DFT results

formula & space group & functional & mean distance from As to its 2 nearest neighbours [Å] \\
\hline
Na4Au2SbAs & Amm2 & DFT (PBE) & 2.528 \\
K4AgAuAs2 & C2/m & DFT (PBEsol) & 2.509 \\